DFT results

r2SCAN+D3(BJ) predicts that HoSI (Pmmn) has a max. atomic spin moment ms of 3.939 μ_B.

HISS gives a neutral vacancy on the bromine sublattice in a sheet of YHBrI (periodic cell with 36 atoms) (remark: doubtful: differences from other cells or methods may come from unequal k-meshes, smearings or other settings) a max. atomic spin moment ms of 0.054 μ_B.